Computed values

Crystal; Space group; Method; Remark; Formation energy from the elements [eV per atom]
SrTiH4; R-3m; r2SCAN+SOC; -; -0.38
PbZn₂O₃ (lead zinc oxide); Immm; PBEsol; -; -1.22
CaCuBi intermetallic; Pnma; BLYP; doubtful: it includes the strain energy of another functional's geometry; -0.46
La₅Ge₄ (lanthanum germanide); C2/m; r2SCAN; -; -0.87